| crystal | symmetry | case | method | n-type power factor anisotropy at 600 K (AMSET, best-axis peak over worst-axis value at the same doping) | peak n-type ZT at 600 K with an assumed lattice thermal conductivity | deformation potential Ξ of the conduction band [eV] | electronic relative permittivity ε<sub>el</sub> provided to AMSET |
|---|---|---|---|---|---|---|---|
| TlCuHfSe<sub>3</sub> | Cmcm | temperature: 600, carriers: electrons, doping: 19 | DFT-r2SCAN | 30.0 | 0.65 | 1.2 | 10.8 |